First-principles data

- ZnO in No. 186, IDB*-type inversion domain boundary on the (10-10) plane, under 3% tensile strain along the plane's normal, counting the work against that constant stress: HSE06 on r2SCAN geometries (remark: not checked against measurements) fault energy per unit area 115 mJ/m²
- random fcc Ag0.917Al0.083 alloy with an intrinsic stacking fault on (111), without segregation: PBEsol on r2SCAN geometries (remark: the same calculation in r2SCAN missed its lab check) SFE 2.6 mJ/m²